First-principles data

| crystal | space group | case | functional | remark | result |
|---|---|---|---|---|---|
| bare Ru(0001) | - | C atom (bonded to H, 2 C and Ru; one of 5 alike) of intact adsorbed RuCp2, coverage 0.99 per nm² | RPBE ΔSCF on r2SCAN+rVV10 geometries | its lab check passed, but had no case like this; partly dissociated, with a bond stretched by over 18%; a charge-transfer final state, so the main line may lie higher | C 1s binding energy (referenced to the Fermi level, calibrated to one measured line) 284.79 eV |
| bare W(110) surface | - | O atom (bonded to S) of intact adsorbed MeSO3H, surface coverage 0.88 nm⁻² | r2SCAN+rVV10 | at best metastable, as a reacted form is lower | oxygen–sulfur bond length 1.42 Å; height z (z = 0 at the top heavy atom of the adsorbate-free surface) 4.7 Å |
| Cl-terminated Ge(100)-(2×1), one Cl per dimer atom | - | etch step Br(g) → Br (on the site's own Ge), with none of the surface's bonds parted (the first reaction of Br• near the Ge-Ge dimer bond of (*Ge)2(*GeCl)GeCl), periodic surface cell, 1.28 nm² in area | r2SCAN+rVV10 | this method missed its lab check on barriers; a barrierless path may exist; another bond may react more easily; its electronic state is in doubt; semilocal DFT tends to lower or remove radicals' barriers; the etchant has already bound at the start; the saddle may be that of another motion | Ea from the initial state of the path 0.13 eV |
| HfZrO4 | Pc | La on Hf's site, polar orthorhombic phase, Hf and Zr in alternate (001) planes, charge +2, spin 3/2, about C1 symmetry, nucleus: Zr with 7 O at 2.03 to 2.28 Å, 8.26 Å from the atom with the most spin | HSE06 hybrid DFT | a lower, rearranged state exists; the defect's images may have set the spin's place; the isotropic part is numerically unsure by about 3 MHz; the isotropic part lacks core polarization | ⁹¹Zr Fermi contact term A_iso -4.83 MHz |